Calculated properties

Q: What does DFT (r2SCAN) give for Hf2ZrTiO8 (Cm) (biaxial ε∥ = -1%, (010) plane)?
A: The longest distance from Ti to its first shell of neighbours is 2.026 Å and the strain normal to the (010) plane is 0.729 %.

Q: What does DFT (PBEsol) give for Ti3MoAl8 (Imm2) (biaxial ε∥ = +3%, (001) plane)?
A: The longest distance from Ti to its first shell of neighbours is 3.001 Å and the strain normal to the (001) plane is -2.457 %.

Task: estimate the DFT (PBE) result for ZrTi3O8 (C222) (-0.8% axial strain in the [001] direction).
Answer: longest distance from Ti to its first shell of neighbours 2.085 Å and mean transverse strain 0.338 %

Task: estimate the DFT (PBEsol) result for HfZrTi2O8 (C222) (+0.75% biaxial strain in the (001) plane).
Answer: longest distance from Ti to its first shell of neighbours 1.978 Å and strain normal to the (001) plane -0.898 %

Task: estimate the DFT (r2SCAN) result for Sr3ZrTi2O9 (Cmmm).
Answer: longest distance from Ti to its first shell of neighbours 2.008 Å

Task: estimate the DFT (r2SCAN) result for TiVSi4 (P2/c) (+2% axial strain in the [100] direction).
Answer: longest distance from Ti to its first shell of neighbours 2.767 Å and mean transverse strain -0.510 %

Task: estimate the DFT (r2SCAN) result for orthorhombic Ti3Sn (-1% axial strain in the [010] direction).
Answer: longest distance from Ti to its first shell of neighbours 3.026 Å and mean transverse strain 0.337 %

Q: What does DFT (PBE) give for HfTi3Si3Ge (Pm) (+2.4% biaxial strain in the (010) plane)?
A: The longest distance from Ti to its first shell of neighbours is 2.936 Å and the strain normal to the (010) plane is -1.827 %.

Q: What does DFT (PBEsol) give for hafnium titanate (HfTiO4) (C2/m) (-3% axial strain in the [010] direction)?
A: The longest distance from Ti to its first shell of neighbours is 2.125 Å and the mean transverse strain is 1.009 %.

Task: estimate the DFT (r2SCAN) result for TiTaCu6 (Pmm2).
Answer: longest distance from Ti to its first shell of neighbours 2.753 Å

Task: estimate the DFT (r2SCAN) result for Zr2Ti2NbN5 (C2/m) (-3% biaxial strain in the (001) plane).
Answer: longest distance from Ti to its first shell of neighbours 2.176 Å and strain normal to the (001) plane 2.219 %

Task: estimate the DFT (r2SCAN) result for Ti2ZrMoC4 (C2/m) (-0.5% biaxial strain in the (001) plane).
Answer: longest distance from Ti to its first shell of neighbours 2.243 Å and strain normal to the (001) plane 0.266 %

Q: What does DFT (PBE) give for Nb3TiO8 (C2/m) (biaxial ε∥ = -4.5%, (001) plane)?
A: The longest distance from Ti to its first shell of neighbours is 2.006 Å and the strain normal to the (001) plane is 5.140 %.

Task: estimate the DFT (LDA) result for PbTiO4 (Cmmm) (-1.2% biaxial strain in the (001) plane).
Answer: longest distance from Ti to its first shell of neighbours 1.980 Å and strain normal to the (001) plane 0.937 %

Q: What does DFT (PBEsol) give for HfTiSi2 (P21/m) (-1.6% axial strain in the [001] direction)?
A: The longest distance from Ti to its first shell of neighbours is 2.808 Å and the mean transverse strain is 0.464 %.

Q: What does DFT (r2SCAN) give for Pb3HfZrTiO9 (P3m1) (remark: doubtful)?
A: The longest distance from Ti to its first shell of neighbours is 2.075 Å.